Computed values

crystal  space group  case  method  result
trigonal Al₆PAs₅  #156  -  GFN1-xTB (tight binding)  lowest optical phonon at the zone centre (negative if imaginary) 36.59 cm⁻¹
YGa5  P6/mmm  -  MACE-MPA-0 (machine-learned potential)  lowest optical phonon at the zone centre (negative if imaginary) -59.11 cm⁻¹
trigonal AuBiS₂  #156  -  PET-OMAD-S (machine-learned potential)  lowest optical phonon at the zone centre (negative if imaginary) 15.81 cm⁻¹
hexagonal Pb₄SSe₃  #187  -  DFT-PBEsol  lowest optical phonon at the zone centre (negative if imaginary) 26.79 cm⁻¹
rhombohedral RuAl₅  #167  -  PET-OMat-S (machine-learned potential)  lowest optical phonon at the zone centre (negative if imaginary) 70.91 cm⁻¹
monoclinic ScCu₂InO₄  #10  -  MACE-MPA-0 (machine-learned potential)  lowest optical phonon at the zone centre (negative if imaginary) 69.01 cm⁻¹
rhombohedral Al₂NP  #160  -0.5% axial strain in the [1-100] direction  PET-OMAD-S (machine-learned potential)  lowest optical phonon at the zone centre (negative if imaginary) 162.2 cm⁻¹
trigonal Ga₄TeSe₂S  #156  -4.5% (0001) biaxial strain  PBE+D3(BJ)  lowest optical phonon at the zone centre (negative if imaginary) 19.82 cm⁻¹
trigonal CaZn₃O₄  #156  -  DFT-PBEsol  lowest optical phonon at the zone centre (negative if imaginary) 47.06 cm⁻¹
trigonal Zn₂SnS₃  #164  -  PET-OMat-S (machine-learned potential)  lowest optical phonon at the zone centre (negative if imaginary) -88.75 cm⁻¹
Zn2SSe  P-4m2  +2% biaxial strain in the (001) plane  DFT-PBE  lowest optical phonon at the zone centre (negative if imaginary) 83.74 cm⁻¹; mean electronic relative permittivity 6.665; long-wavelength refractive index (mean over directions) 2.582
MgZnO2  P3m1  -  PBEsol+D3  lowest optical phonon at the zone centre (negative if imaginary) 129.0 cm⁻¹
trigonal Ga₂AlAsSb₂  #156  +1% (0001) biaxial strain  SevenNet-l3i5 (machine-learned potential)  lowest optical phonon at the zone centre (negative if imaginary) 42.68 cm⁻¹
Ga4Te3S  P3m1  -3% biaxial strain in the (0001) plane  PBE+D3(BJ)  lowest optical phonon at the zone centre (negative if imaginary) 16.70 cm⁻¹
tetragonal NaAgO  #139  uniaxial [001] strain of +2%, laterally clamped  DFT-PBE  lowest optical phonon at the zone centre (negative if imaginary) 54.35 cm⁻¹; mean electronic relative permittivity 4.402; long-wavelength refractive index (mean over directions) 2.098
tetragonal YCoGa₅  #123  at a pressure of 3 GPa  PET-MAD-S 1.6 (machine-learned potential)  lowest optical phonon at the zone centre (negative if imaginary) 86.86 cm⁻¹
Pb2ZrTiO6  Pmm2  -1% biaxial strain in the (001) plane  DFT (r2SCAN)  lowest optical phonon at the zone centre (negative if imaginary) 47.61 cm⁻¹
hexagonal tantalum(III) nitride (TaN)  #194  -  DFT (r2SCAN)  lowest optical phonon at the zone centre (negative if imaginary) 143.5 cm⁻¹
trigonal ScInAlN₃  #156  -  PET-OMat-S (machine-learned potential)  lowest optical phonon at the zone centre (negative if imaginary) 75.39 cm⁻¹
Y2InN3  P-3m1  on the lattice of Sc2InN3  DFT-PBE  lowest optical phonon at the zone centre (negative if imaginary) 133.2 cm⁻¹; mean electronic relative permittivity 8.935; long-wavelength refractive index (mean over directions) 2.989
Sr2AlBiO6  P4/mmm  -  MACE-MPA-0 (machine-learned potential)  lowest optical phonon at the zone centre (negative if imaginary) -78.60 cm⁻¹
Ge3Si  C2/m  -  rev-vdW-DF2  lowest optical phonon at the zone centre (negative if imaginary) 79.49 cm⁻¹
TiHfCN  P4/mmm  -  DFT-PBE  lowest optical phonon at the zone centre (negative if imaginary) 218.3 cm⁻¹
tetragonal LuCo₂GeSi  #107  -  MACE-MPA-0 (machine-learned potential)  lowest optical phonon at the zone centre (negative if imaginary) 96.52 cm⁻¹